SrH2Se2 (C2/m) by r²SCAN+D3(BJ) => largest normal-mode wavenumber at the simulation cell's Brillouin-zone center 2410 cm⁻¹
ZnCuP$_2$O$_7$ (P1, triclinic) by SevenNet-l3i5 (machine-learned potential) (remark: without LO-TO splitting) => highest Γ-point phonon frequency 1082 cm⁻¹
NaInSe$_2$ (P$\bar{3}$m1, trigonal), -3% biaxial strain in the (0001) plane, other dimensions held by GGA-PBEsol (remark: doubtful) => average high-frequency dielectric constant 7.671, static refractive index n(0) averaged over directions 2.770
K$_2$CaSn$_2$S$_4$ (C2/m, monoclinic) by GGA-PBEsol => formation energy -1.1 eV/atom